BaGaSb (space group P3m1) / r²SCAN+rVV10 / nonpolar reference energy per atom above the polar state: 113 meV per atom
1T-platinum diselenide / r²SCAN+rVV10 / phonon free energy at 50 K: 30 meV per atom / phonon free energy at 100 K: 27 meV per atom / phonon free energy at 200 K: 8 meV per atom / phonon free energy at 298 K: -22 meV per atom / phonon free energy at 600 K: -155 meV per atom / phonon free energy at 1000 K: -392 meV per atom
triclinic CuFe₂(AsO₄)₂(OH)₂ (space group P-1) / r²SCAN+U / theoretical energy band gap: 1.95 eV
chalcopyrite zinc tin antimonide / r²SCAN+rVV10 / (s11 + s12) at T = 0 K: 13.5 1/TPa / compliance coefficient S13 (0 K): -6.72 1/TPa / compliance coefficient S33 (0 K): 20.2 1/TPa
Ba2Zn7F18 (space group P-1) / r2SCAN / Ba phonon band center: 89 cm-1 / Zn phonon band center: 193 cm-1 / F phonon band center: 278 cm-1
hexagonal YPtP (space group P-6m2) / r2SCAN / Y phonon band center: 130 cm-1 / Pt phonon band center: 98 cm-1 / P phonon band center: 278 cm-1
monoclinic Hg₂P₃Cl (space group C2/c), at a temperature of 300 K / r2SCAN / lattice contribution to the thermal conductivity: 1.6 W m⁻¹ K⁻¹ / lattice contribution to thermal conductivity in the isotopically pure limit: 1.6 W m⁻¹ K⁻¹ / lattice thermal conductivity κL for 100 nm grains: 1.2 W m⁻¹ K⁻¹ / phononic thermal diffusivity: 0.95 mm²/s / volumetric heat capacity at constant volume: 1.67 MJ/(m³ K) / anharmonic linewidth/frequency (heat-capacity-weighted, %): 2.6
orthorhombic PbHfS₃ (space group Pnma), conduction-band electrons / r²SCAN with spin–orbit coupling / S at carrier concentration 1e+18 cm⁻³ and T = 300 K: -574 uV/K / S at carrier concentration 1e+19 cm⁻³ and T = 300 K: -377 uV/K / S at carrier concentration 1e+20 cm⁻³ and T = 300 K: -187 uV/K / S at carrier concentration 1e+21 cm⁻³ and T = 300 K: -60 uV/K